{"formula": "V_O–2F complex near the interface of a-HfO2 on a-SiO2", "case": "0.8 Å into the a-SiO2 from interface 1", "xc": "HISS", "remark": "one site in one model; a nearby site is lower; a lower state of another sort isn't counted; not checked against measurements", "energy released on binding 2 free F atoms, for E_F = E_VBM of amorphous HfO2 [eV]": 4.11}